Calculated properties

Formula  Space group  System  expt.  Functional  Remark  Result
MoW₂N₃  R32, #155  -  -  DFT (PBE)  -  density of states within about 0.4 eV of the Fermi level 0.551 states/eV per atom
NbW₃S₈  P6̄m2, #187  neutral Va_S center (site 3 of 4), 36-atom cell  -  PBE+D3(BJ)  doubtful: the average over energy may be far from the value at the Fermi level itself, and can even change the other way  density of states within about 0.4 eV of the Fermi level 0.206 states/eV per atom
orthorhombic tridymite (SiO₂)  C222₁, #20  (110) slab, 8.8 Å film  SiO2 (amorphous): mean surface energy 0.27 J/m² (surface enthalpy)  DFT (PBEsol)  doubtful: it includes the strain energy of another functional's geometry  surface energy 1.56 J/m2
ordered SnPbSe₀.₅S₁.₅  P4/mmm, #123  -  -  r2SCAN meta-GGA  doubtful: it includes the strain energy of another functional's geometry  energy of mixing from Pb4SeS3 and Sn4SeS3 in the Pm-3m structure 11.18 meV/atom
ordered SrZr₀.₅Ti₀.₅O₃ (100)  I4/m, #87  11.2 Å film  -  B3LYP  -  electron affinity 2.38 eV
Ga₂AlAs₃ (100)  I4̄m2, #119  6.1 Å film  -  DFT (PBE)  -  ionization potential 5.14 eV
face-centered cubic Li  -  -  a = 4.379 Å (β, fcc), density 0.5445 g/cm³ (ccp, 78 K)  DFT (PBEsol)  -  lattice constant a 4.334 Å; density 0.566 g/cm³; mean distance to the nearest neighbour 3.065 Å; shortest distance between two atoms 3.065 Å
Li2AgBr3  C2/m  (010) surface, 6.0 Å film  -  MACE-MPA-0 (machine-learned potential)  -  surface energy 0.25 J/m2
ordered Sc₀.₅Al₀.₅N (112̄0)  R3m, #160  8.1 Å film  -  DFT-LDA  -  mean distance to the nearest neighbour 1.896 Å; distance between the film's outermost nuclei 6.713 Å; shortest distance between two atoms 1.804 Å
GaB₃As₄  P4̄3m, #215  -  -  DFT-LDA  -  hole mass (harmonic mean over directions) 0.206 m_e; energy of mixing from BAs and GaAs in the F-43m structure 183.4 meV/atom
ordered YSc₁.₅In₀.₅N₃  C2/m, #12  neutral Va_Sc center (site 1 of 2), 24-atom cell, from the pure elements  -  DFT (PBEsol)  doubtful  formation energy 9.61 eV
MoVSeTe₃  P3m1, #156  neutral Va_V center, 24-atom cell  -  DFT-LDA  -  density of states within about 0.4 eV of the Fermi level 0.386 states/eV per atom; largest spin moment on one atom 0.000 μB
BiSb₃Se₄Te₂  -  two-dimensional structure  -  HSE06@PBE  -  ionization potential 5.74 eV
wurtzite SiGe  P63mc  (11-20) surface, 5.9 Å film, hydrogen-capped  -  SevenNet-l3i5 (machine-learned potential)  -  surface energy relative to the bulk and H2 molecules 0.261 J/m²
In3Al2As5  R3m  Mg substituting for In (site 2 of 3), 1 in 12  -  DFT (PBEsol)  -  substitution energy -0.05 eV
MgGa3  P63/mmc  neutral Mg-on-Ga antisite, 24-atom cell, Mg-rich  -  r2SCAN meta-GGA  doubtful  formation energy -0.41 eV
ScSbTe3  -  Pb substituting for Sc in a sheet, 1 in 4  -  revTPSS  doubtful: it includes the strain energy of another functional's geometry  substitution energy 2.86 eV
In₃P₂As  I4/mmm, #139  -  -  DFT-LDA  -  density of states within about 0.4 eV of the Fermi level 0.509 states/eV per atom
Al₅GaN₆  P31m, #157  -  -  LAK  -  theoretical widest gap near the Fermi level 4.793 eV; theoretical gap between filled and empty levels 4.793 eV
ordered GaP₀.₅As₀.₅  R3m, #160  neutral Asᵢ center, 32-atom cell, from the pure elements  -  DFT (PBEsol)  -  formation energy 3.81 eV
ordered In₀.₅Ga₀.₅Se  P3̄m1, #164  two-dimensional structure, 4 layers  -  DFT-LDA  -  ionization potential 5.68 eV
Na₂CdPb (110)  F4̄3m, #216  8.0 Å film  -  DFT (PBE)  -  surface energy 0.35 J/m2
ordered In₀.₅Ga₀.₂₅Al₀.₂₅P (010)  Cm, #8  10.0 Å film  -  BLYP  -  theoretical smallest direct gap 1.422 eV
TaWMo₃P₅  P3m1, #156  neutral Va_Mo center (site 1 of 3), 30-atom cell, from the pure elements  -  DFT-LDA  -  formation energy 2.60 eV